At the r²SCAN+rVV10 level, HgSeS (space group P2$_1$3) shows a net spin moment of 0.0 μ_B/atom.